Computed values

Pb₂ScLiO₆ in R3, rhombohedral, +1.6% strain along [112̄0], no Poisson relaxation by HSE06 → calculated min. direct gap 2.208 eV